HSE06 on r2SCAN geometries run on InGaZnO4 with an amorphous structure, Zn atom (bonded to 4 O at 1.93 to 2.10 Å), quenched structure 4, no defects (remark: such values missed their lab check; a learned potential made the glass) finished: quadrupole coupling C_Q of ⁶⁷Zn = -18.7 MHz